r2SCAN + one-dimensional multiphonon theory with HSE06 coupling run on GaP, Os substituting for Ga, N↑ − N↓ equivalent to 2 μB at q = -1 and 3 μB at q = -2 (remark: the spin is unsure; such values missed their lab check badly, and real capture can be far faster) finished: σn (direct multiphonon, 300 K, q = -1) = 9.7e-17 cm²
r2SCAN+rVV10 run on wurtzite Al0.67Sc0.33N(0001) film sandwiched between two Mo(110) electrodes under short-circuit boundary conditions, 8 cation planes thick, ordered alloy with zigzag chains of the rarer cation, bcc Mo strained to fit the film, abrupt single-domain model, with W in place of the metal of the electrode's first plane at its top interface, polarized toward the top interface, planes counted from the interface that the polarization points away from (remark: not checked against measurements) finished: mean cation Bader charge q_Bader in cation plane 1 = 2.18 e, mean cation Bader charge q_Bader in cation plane 2 = 2.23 e, mean cation Bader charge q_Bader in cation plane 3 = 2.23 e, mean cation Bader charge q_Bader in cation plane 4 = 2.23 e, mean cation Bader charge q_Bader in cation plane 5 = 2.23 e, mean cation Bader charge q_Bader in cation plane 6 = 2.23 e
RPBE//rev-vdW-DF2 run on AlHF2(a) → AlHF(a) + F(a) on the Al-terminated (100) face of NiAl (remark: this method puts whole depositions too far uphill) finished: reaction energy E_rxn, non-interacting separate adsorbates = -0.31 eV
r2SCAN-D4//ωB97X-D3(BJ) run on gas-phase dissociative electron attachment e⁻ + VH(OEt)3 → V(OEt)3⁻ + H (remark: not checked against measurements) finished: thermodynamic threshold energy at 0 K = 1.76 eV
binary-encounter-Bethe (BEB) theory on G0W0 levels//ωB97X-D3(BJ) run on gaseous CHF2Br, name: bromodifluoromethane (remark: not checked against measurements) finished: ionization rate constant Kiz for Maxwellian electrons at Te = 2 eV = 1.2e-16 m³/s, ionization rate constant Kiz for Maxwellian electrons at Te = 3 eV = 1.2e-15 m³/s, ionization rate constant Kiz for Maxwellian electrons at Te = 5 eV = 8.5e-15 m³/s, ionization rate constant Kiz for Maxwellian electrons at Te = 10 eV = 4.9e-14 m³/s
harmonic transition-state theory on r2SCAN+rVV10//rev-vdW-DF2 run on HCO* → CH* + O*, Al/Cu-terminated θ-CuAl2(101) (remark: the same calculation in rev-vdW-DF2 missed its lab check on barriers) finished: log10 kb (s⁻¹ per site, unit coverages) at 300 °C = -1.5
RPBE//rev-vdW-DF2 run on reaction Ni(CH2CHCH2)(Cp)* → Ni(Cp)* + CH2CHCH2* on Si-terminated NiSi2(111) precovered with 15.6 Si per nm², surface cell area 1.15 nm² (remark: the surface itself rearranges; the layer rearranges into a lower form than its reference; the barrier may be far too high, as the path may not begin at the reactant's lowest pose; the path may rise further; only an estimate, as no saddle converged) finished: activation barrier relative to the adsorbed reactant = 1.08 eV
ωB97M(2) with measured sublimation enthalpies run on reaction Ru(tmm)(CO)3(g) + 4 H2O(g) → Ru(s) + 7 CO(g) + 7 H2(g), tmm: trimethylenemethane (remark: the same calculation in ωB97M-V missed its lab check) finished: reaction enthalpy at 298 K = 6.47 eV
r²SCAN run on non-crystalline Ga-Zn oxide of metal composition Ga:Zn = 2:1, O atom (bonded to 3 Ga; to 2 Ga and 1 Zn without the defect; 1.49 Å from the defect) at an O vacancy (charge +2; the missing O was bonded to 3 Ga; nearest metals Ga at 1.7 Å, Ga at 1.9 Å, Ga at 2.5 Å, Ga at 3.3 Å and Zn at 3.3 Å) (remark: not checked against measurements; a learned potential made the glass; includes a lasting rearrangement of the glass; without the cell's charged background, about 0.2 eV higher per unit of positive charge; with the core hole its sign may differ) finished: ΔEB(O 1s, initial state) with respect to the pristine-film O average = 1.09 eV, initial-state contribution to the O 1s binding energy shift, referenced to the same atom with no defect present = 1.08 eV
r²SCAN run on amorphous In-Zn oxide (In:Zn = 1:1), In atom (bonded to 6 O; 3.55 Å from the defect) at an O vacancy holding two H (charge 0; as two H on metals; the missing O was bonded to 2 In and 2 Zn; nearest metals Zn at 2.0 Å, In at 2.1 Å, Zn at 2.5 Å, In at 2.7 Å and In at 3.4 Å) (remark: not checked against measurements; a learned potential made the glass; the structure isn't a minimum in HSE06; with the core hole its sign may differ) finished: ΔEB(In 1s, initial state) with respect to the pristine-film In average = 0.35 eV, initial-state contribution to the In 1s binding energy shift, referenced to the same atom with no defect present = -0.15 eV
r²SCAN run on amorphous mixed oxide of indium, gallium and zinc in the atomic proportions 5:1:6, O atom (bonded to 2 In and 2 Zn; 2.65 Å from the defect) at interstitial H (charge -1; as a hydroxyl; nearest metals In at 2.7 Å, Zn at 2.7 Å, Ga at 2.8 Å, Zn at 2.8 Å and Zn at 3.3 Å) (remark: such values missed their lab check; a learned potential made the glass; it may ionize in a larger cell; metals trap two of the electrons, and in HSE06 such forms are almost never as stable as charge +1) finished: C_Q(¹⁷O) = 5.88 MHz, EFG tensor asymmetry = 0.32
ωB97M-V//r2SCAN+rVV10 run on dicobalt hexacarbonyl tert-butylacetylene adsorbed on bare GaN(10-10), intact molecule, surface coverage 0.55 nm^-2 (remark: not checked against measurements; at best metastable, as a reacted form is lower in r2SCAN+rVV10) finished: adsorbate binding energy Eb (more negative = stronger binding) = -3.93 eV